According to HSE06 on r2SCAN geometries, an In atom (bonded to 4 O; to 5 O without the defect; 2.82 Å from the defect) at an O vacancy holding two H (charge +2; as one H on metal and a hydroxyl; the missing O was bonded to 2 In, 1 Ga and 1 Zn; nearest metals In at 2.0 Å, Zn at 2.1 Å, Ga at 2.3 Å, In at 2.8 Å and Zn at 3.2 Å) in InGaZnO4 (amorphous) (remark: such values missed their lab check, which had only other elements; a learned potential made the glass; the sign means little, as η is near 1) has a QCC C_Q for In-115 of 271 MHz.